First-principles data

Formula; Symmetry; Case; Functional; Remark; Result
SiGe (F-43m) with Tl on 3.12% of the Si sites (7.3×10²⁰ cm⁻³); -; ordered alloy, periodic array of neutral dopants, at the undoped r2SCAN lattice, no spin-orbit coupling; LAK on r²SCAN geometries; the same calculation in HSE06 missed its lab check; calculated change in the band gap on doping (between the host-like band edges) -0.195 eV
aluminum nitride; -; O interstitial defect, charge -1, spin 1/2, about Cs symmetry, nucleus: O with 3 Al at 1.73 to 1.96 Å, part of the defect, 2.03 Å from the atom with the most spin; HSE06; this charge is never the stable one; "principal ¹⁷O hyperfine value (smallest in size) -53.9 MHz; principal ¹⁷O hyperfine value (middle in size) -54.4 MHz; principal ¹⁷O hyperfine value (largest in size) -176 MHz; core-polarization part of the isotropic ¹⁷O hyperfine coupling 33.7 MHz"
scandium monosilicide; Cmcm; Cl interstitial defect; PBEsol; not checked against measurements; "formation energy relative to that of Cl's most stable site (extreme Sc-rich limit, where a native defect costs no energy) 3.23 eV; formation energy relative to that of Cl's most stable site (extreme Si-rich limit, where a native defect costs no energy) 0.50 eV; formation energy relative to that of Cl's most stable site (chemical potentials midway between their two extremes) 1.53 eV"
reaction Ru(C6H6)(chd)* + O* → Ru(chd)* + cyclo[CH(O)CHCHCHCHCH]* on Ru(0001); -; chd: 1,3-cyclohexadiene; harmonic transition-state theory on r²SCAN+rVV10//rev-vdW-DF2; "the same calculation in rev-vdW-DF2 missed its lab check on barriers; the path may rise further; only an estimate, as no saddle converged"; "log10 of the forward rate constant in s⁻¹ (200 °C, per site at unit coverages) -0.3; log10 of the forward rate constant in s⁻¹ (300 °C, per site at unit coverages) 2.0; log10 of the forward rate constant in s⁻¹ (400 °C, per site at unit coverages) 3.6; log10 of the backward rate constant in s⁻¹ (300 °C, per site at unit coverages) -7.9"
isolated slab with 6 metal-atom layers built from bulk P21/c HfO₂ in the (100) orientation; -; surface substitution 3 O → 2 N, coverage 1 per 27 Å² on each side; r²SCAN+rVV10; not checked against measurements; "change from the bulk in the spacing between cation layers 1 and 2 (counted from the face with the higher vacuum level) -9.3 %; change from the bulk in the spacing between cation layers 2 and 3 (counted from the face with the higher vacuum level) -0.6 %; change from the bulk in the spacing between cation layers 3 and 4 (counted from the face with the higher vacuum level) -0.2 %; change from the bulk in the spacing between cation layers 4 and 5 (counted from the face with the higher vacuum level) 0.2 %; change from the bulk in the spacing between cation layers 5 and 6 (counted from the face with the higher vacuum level) -8.5 %"
Ge; Fd-3m; in shear on (111) along [11-2], other stresses relaxed; r2SCAN; -; "strain energy (at 1.4% shear strain) 0.6 meV/atom; strain energy (at 3.5% shear strain) 4.0 meV/atom; strain energy (at 7% shear strain) 15.4 meV/atom; strain energy (at 10.5% shear strain) 33.3 meV/atom; strain energy (at 14% shear strain) 56.5 meV/atom; strain energy (at 17.5% shear strain) 83.6 meV/atom"
bare TiN(100); -; Si atom (bonded to 3 Cl, and to N of the surface) of intact adsorbed Si2Cl6, coverage 0.86 per nm²; RPBE ΔSCF on r²SCAN+rVV10 geometries; "its lab check passed, but had no case like this; partly dissociated, with a bond stretched by over 18%"; core-level Si 2p3/2 binding energy (from the Fermi level, calibrated to one measured line) 100.84 eV
Br atom transfer from adsorbed SiBr₂I to the Si-terminated NbSi₂(10-12) surface, leaving SiBrI*; -; -; rev-vdW-DF2; not checked against measurements; reaction energy (each species adsorbed separately) -0.42 eV
gas-phase reaction AgMe → Ag + Me; -; -; ωB97M(2)//PBE0-D3(BJ); -; bond dissociation enthalpy at 298 K 184.0 kJ/mol
Si(100)-(2×1), with one H on each dimer atom; -; methoxo(methyl)bis(methylcyclopentadienyl)hafnium adsorbed, 1.18 nm² cell, gas at 10 Pa; transition-state theory on ωB97M-V//r²SCAN+rVV10; not checked against measurements; log10 of the equilibrium fractional coverage by the intact molecule, ignoring reactions (250 °C) -7.4
lithium aluminide; Fd-3m; randomly placed Li atoms on Al sites, 6.2 defects per 100 lattice sites, i.e. 12% of the Al sublattice, static lattice, directionally averaged; PBEsol + Kubo-Greenwood; "not checked against measurements; over 15% unsure, as the sampled cells differ"; "residual resistivity 67.2 μΩ cm; residual resistivity per defect concentration 11 μΩ cm per % of sites"
gaseous GeMe3(OAc); -; name: (acetato)trimethylgermane; r²SCAN-D4//ωB97X-D3(BJ); "not checked against measurements; the ion is at best metastable"; "adiabatic electron affinity (the anion is in loosely held pieces) -0.62 eV; anion vertical detachment energy (the anion is in loosely held pieces) 2.75 eV"
Ge substituting for one Si atom at a depth of 5.0 Å in Ni/Si-terminated NiSi(010); -; axis convention b < a < c; r²SCAN+rVV10 on rescaled rev-vdW-DF2 geometries; the same calculation in rev-vdW-DF2 missed its lab check on pure metals; substitution energy (Ge taken from solid Ge, Si returned to solid Si) 0.49 eV
the gas-phase ion-pair formation e⁻ + RhClBr2 → RhBr2⁺ + Cl⁻ + e⁻; -; -; B2GP-PLYP-D3(BJ)//ωB97X-D3(BJ); "not checked against measurements; a ground state's spin is unsure; spin-contaminated"; thermochemical threshold energy at 0 K 8.49 eV
sinoite (disilicon dinitride oxide); -; N vacancy defect, spin-polarized, total moment 0 μB at charge state +1 and 1 μB at charge state 0; HSE06; "the same atoms are lower as another defect; such values missed their lab check"; "emission width at 0 K (electron capture at charge +1) 0.60 eV; emission width at 0 K (hole capture at charge 0) 0.58 eV"
an interstitial O2 molecule in amorphous InGaZnO4 of low density (5.53 g/cm³); -; at a site beside a void where it rests at charge 0 as a triplet O2 molecule, with O bonded to no metal, and O bonded to no metal, Fermi level at the conduction band minimum, against O2 gas; HISS; "a learned potential made the glass; not checked against measurements, and a related check on crystals missed; without dispersion; one site in one model; includes a lasting rearrangement of the glass"; formation energy (charge -2) -1.03 eV
Co replacing Si at the (011) twin boundary of C54-type TiSi₂; -; 3.53 nm⁻² solute, setting a < b < c; r²SCAN + Landauer transport; "this method missed its lab check on pure metals' clean boundaries; what a magnetic solute adds depends strongly on the functional; the functionals differ on the solute's moment; may not be converged"; "specific resistance of one spin channel alone (spin up) 3.51 fΩ m²; specific resistance of one spin channel alone (spin down) 3.47 fΩ m²"
perovskite-type SrTiO₃/CaHfO₃ superlattice with (110) interfaces; -; 1 and 1 cation planes in turn, stress-free, space group Ccc2, pseudocubic axes a ≤ b, single domain at 0 K and fixed strain; PBEsol; "the same calculation in r2SCAN+rVV10 missed its lab check; the cell is polar, so this may be a frozen ferroelectric's response; omits the quantum motion that keeps real SrTiO3 non-polar"; "mean static permittivity 37.1; static permittivity normal to the layers 47.1; static permittivity along a 44.1; static permittivity along b 44.1; static permittivity along c 23.1"
the gas-phase reaction GaH3(NMe3) → GaH3 + NMe3; -; -; a collision-limit estimate on ωB97M(2)//PBE0-D3(BJ); not checked against measurements; "log10 of an upper bound on the high-pressure rate constant in s⁻¹ (200 °C) 5.4; log10 of an upper bound on the high-pressure rate constant in s⁻¹ (300 °C) 7.5; log10 of an upper bound on the high-pressure rate constant in s⁻¹ (400 °C) 8.9"
AlBrI₃(a) → AlI₃(a) + Br(a) on Al₃Sc(111)-Al/Sc; -; -; harmonic transition-state theory on r²SCAN+rVV10//rev-vdW-DF2; "the same calculation in rev-vdW-DF2 missed its lab check on barriers; a lower path, on which other bonds change too, may exist"; "log10 of the forward rate constant in s⁻¹ (200 °C) 2.6; log10 of the forward rate constant in s⁻¹ (300 °C) 4.4; log10 of the forward rate constant in s⁻¹ (400 °C) 5.6; log10 of the backward rate constant in s⁻¹ (300 °C, per site at unit coverages) -3.9"
a-In-Zn-O (cation ratio In:Zn = 1:5); -; "Zn atom (bonded to 5 O; 2.34 Å from the defect) at interstitial H (charge -1; as a hydroxyl; nearest metals Zn at 2.3 Å, Zn at 2.3 Å, Zn at 2.6 Å, Zn at 2.7 Å and Zn at 2.9 Å)"; LAK on r²SCAN geometries; "such values missed their lab check; a learned potential made the glass; it may ionize in a larger cell; metals trap two of the electrons, and in HSE06 such forms are almost never as stable as charge +1"; quadrupole coupling C_Q of ⁶⁷Zn 19.6 MHz
AlH₃ adsorbed on the Al/Ir-terminated IrAl(110) surface; -; -; r²SCAN+rVV10//rev-vdW-DF2; "the same calculation in rev-vdW-DF2 missed its lab check; a bond is so stretched that an adsorbate may be little more than its pieces"; "adsorption energy (negative if bound) -4.31 eV; formation energy (against Al(s) and H2(g)) -2.77 eV"
first intermediate in the aqueous cleavage of the Si-N bond of SiF-NH at a corner of the cage Si4(NH)6, whose other corners bear H (a cluster model of silicon nitride) by OH⁻; -; "3 further explicit waters, etchant at 1 mol/L, associative path; at this point: adduct"; ωB97M-V/SMD//B3LYP-D4; -; "Si-N Wiberg bond order (bond to the leaving group) 0.66; intrinsic atomic orbital charge on the central Si 1.76 e; intrinsic atomic orbital charge on the leaving N -1.16 e; Si-O Wiberg bond order (new bond) 0.72"
dissociative (e,2e) reaction of gas-phase SbHBr₂ leading to neutral SbBr₂ and the H⁺ ion; -; -; CCSD(T)//ωB97X-D3(BJ); not checked against measurements; thermochemical threshold energy at 0 K 16.18 eV
gaseous CuC15H28N3, the monomer of Cu2(C15H28N3)2 (C15H28N3 has SMILES CN(C)C(=NC1CCCCC1)[N-]C1CCCCC1); -; from the crystal with space group P-1, 2 formula units per primitive cell; rev-vdW-DF2; -; dipole moment 1.28 D
initially bare monoclinic ZrO2(-111), after adsorbing 5.3 HBr per nm²; -; reaction HBr(g) → HBr(surface, split or whole), 1.33 nm² cell; HSE06//r²SCAN+rVV10; "not checked against measurements; a rebuilt layer, which a real surface needn't reach"; "mean reaction energy (from zero up to this coverage) -1.39 eV; mean reaction energy (from 3.0 per nm² up to this coverage) -1.01 eV"
amorphous phase of In-Ga-Zn-O with 2:1:1 cation stoichiometry; -; Ga atom (bonded to 4 O at 1.80 to 1.93 Å) (the higher in coupling of 2 such), sample 6, generated by quenching, no defect introduced; r2SCAN; "such values missed their lab check; a learned potential made the glass"; "quadrupole coupling C_Q of ⁷¹Ga 25.0 MHz; field-gradient asymmetry η 0.40"
low quartz (silica); -; Ge-O pair (Ge_Si–Oᵢ), charge 0, C1 symmetry, local vibrational mode: the only one, an asymmetric O-O-Si stretch, in a phonon gap; r2SCAN; -; "share of the mode's kinetic energy (on the defect's O) 0.50; share of the mode's kinetic energy (on an O 1.48 Å from the defect's O) 0.34; share of the mode's kinetic energy (on a Si 1.65 Å from the defect's O) 0.10; angle of the motion from the c axis (for the defect's O) 27 degrees"
α-quartz GeO2; P3121; interstitial As; HSE06; "a lower state may be missing; a charge may not be stable; the carriers may be the host's own; this method missed its lab check"; highest stable charge 5 e
TiO₂:Al,Cl (rutile, 1 Al_Ti + 1 Cl_O in 16 f.u.); -; lowest in energy of the arrangements tried, relaxed to σij = 0, Cm space group; DD-PBE0 on r²SCAN+rVV10 geometries; "not checked against measurements; the rutile cell can't hold a distortion that may lower it"; calculated band gap 3.23 eV
clean (111) surface of iridium; -; "surface Ir atom (bonded to 9 Ir, and to C of the adsorbate; 0.1 Å above the adsorbate-free surface's top heavy atom) beside the adsorbed product of the step NMe2* → NMe* + CH3* (earlier: NMe2 is adsorbed alone), surface coverage 0.98 nm⁻²"; r²SCAN ΔSCF on r²SCAN+rVV10 geometries; "its lab check passed, but had no case like this; the product may have lower forms"; "core-level Ir 4f7/2 binding energy (from the Fermi level, calibrated to one measured line) 60.44 eV; core-level Ir 4f7/2 binding-energy shift (relative to the substrate's own line) -0.37 eV; initial-state part of the Ir 4f7/2 shift (relative to the substrate's own line) -0.49 eV; final-state (screening) part of the Ir 4f7/2 shift (relative to the substrate's own line) 0.12 eV"
CH₃CH(CH₃)NCH adsorbed on the Al/Ni-terminated NiAl(110) surface; -; -; rev-vdW-DF2; this method missed its lab check; formation energy (against CH4(g), NH3(g) and H2(g)) 3.10 eV